DFT results

MoCoPt$_{2}$ (No. 194)
functional: DFT (r2SCAN)
net spin moment: 0.00 μB/atom

K$_{2}$SnTe$_{3}$ (No. 64)
functional: DD-r2SCANH with spin-orbit coupling
calculated band gap: 1.85 eV

GeRuO4 (P-421m)
functional: DFT (r2SCAN)
cell volume per atom: 10.0 Å^3/atom

Re4Ir5B (P-6m2)
functional: DFT (r2SCAN)
incompressibility: 388 GPa

AsTe3 (Ia-3d)
functional: r2SCAN+rVV10
incompressibility: 64 GPa

MnFe$_{5}$B$_{3}$ (No. 38)
functional: DFT (r2SCAN)
cell volume per atom: 9.4 Å^3/atom

Li2Zn4Co2Mn3TiO16 (P21)
functional: r2SCAN+U
density: 5.20 g/cm^3
E$_{compound}$ − E$_{competing}$ phases: 6 meV atom⁻¹

LaHfNbO$_{5}$ (No. 13)
functional: DFT (r2SCAN)
cell volume per atom: 13.8 Å^3/atom